Simulation summary

gaseous CoF(OH), name: fluoro(hydroxo)cobalt by ωB97M-V//ωB97X-D3(BJ) -> change in the anion's energy on relaxing from the neutral's geometry -0.10 eV
gaseous In(C5Me5)Me, name: methyl(pentamethylcyclopentadienyl)indium by ωB97M-V//ωB97X-D3(BJ) (remark: a structure keeps a stray imaginary mode) -> change in the anion's energy on relaxing from the neutral's geometry (the anion is rearranged) -0.61 eV
gaseous Mo(NH2)3, name: triamidomolybdenum by ωB97M-V//ωB97X-D3(BJ) (remark: spin-contaminated) -> change in the anion's energy on relaxing from the neutral's geometry -0.02 eV
gaseous CoCl(CO)3, name: tricarbonylchlorocobalt by ωB97M-V//ωB97X-D3(BJ) (remark: a ground state's spin is unsure; spin-contaminated) -> change in the anion's energy on relaxing from the neutral's geometry -0.56 eV
gaseous LiH, name: lithium hydride by ωB97M-V//ωB97X-D3(BJ) (remark: more diffuse functions might bind the anion more) -> change in the anion's energy on relaxing from the neutral's geometry -0.02 eV
gaseous Mo(NtBu)2Me, name: bis(tert-butylimido)(methyl)molybdenum by ωB97M-V//ωB97X-D3(BJ) (remark: a ground state's spin is unsure) -> change in the anion's energy on relaxing from the neutral's geometry -0.27 eV
gaseous WI3, name: tungsten triiodide by ωB97M-V//ωB97X-D3(BJ) -> change in the anion's energy on relaxing from the neutral's geometry -0.49 eV
gaseous CoMe(CO)2, name: dicarbonyl(methyl)cobalt by ωB97M-V//ωB97X-D3(BJ) (remark: spin-contaminated) -> change in the anion's energy on relaxing from the neutral's geometry -0.28 eV
gaseous La(OMe), name: methoxolanthanum by ωB97M-V//ωB97X-D3(BJ) -> change in the anion's energy on relaxing from the neutral's geometry -0.01 eV
gaseous TaCl3(OtBu), name: (tert-butoxo)trichlorotantalum by ωB97M-V//ωB97X-D3(BJ) (remark: spin-contaminated) -> change in the anion's energy on relaxing from the neutral's geometry -0.72 eV
gaseous VI2, name: vanadium diiodide by ωB97M-V//ωB97X-D3(BJ) -> change in the anion's energy on relaxing from the neutral's geometry -0.17 eV
gaseous CoCl2(C2H4), name: dichloro(ethylene)cobalt by ωB97M-V//ωB97X-D3(BJ) -> change in the anion's energy on relaxing from the neutral's geometry -0.48 eV